rock-salt CaO with 2 Zn for Ca in 16 formula units, one quasi-random cell, stress-free, space group Fmm2; r2SCAN+rVV10 (remark: not checked against measurements); CN_eff(Ca): 6; Δr_max(Ca) from the ideal site: 0.05 angstrom; Δr_max(O) from the ideal site: 0.13 angstrom